Simulation summary

- O interstitial in the interfacial region of amorphous Al2O3 on the (-201) surface of β-Ga2O3, 4.2 Å into the β-Ga2O3 from interface 1, bonded to 2 O at charge +2, bonded to 3 Ga at charge -2: HSE (remark: one site in one model; a metastable level; this method missed its lab check; includes rebonding) vertical level above valence band of β-Ga2O3 (charge -1 to 0) 0.75 eV, structural relaxation energy after vertical charging, q = -1 to q = 0 2.75 eV, ΔQ (0/-1) 6.2 amu^½ Å